Calculated properties

| crystal | functional | interface energy [J/m²] |
|---|---|---|
| BP(001)/Pb interface | DFT (r2SCAN) | 1.09 |